HSE06 hybrid DFT predicts that Ru4Rh2NiAl7 [C2/m] has an electronic density of states near the Fermi level (within about 0.4 eV) of 0.201 states/eV per atom.
HSE03+SOC gives Pd5Ag2Se (palladium silver selenide) [I4mm] (in the Pd5Ag2Te lattice) a computed energy gap of 0.00 eV.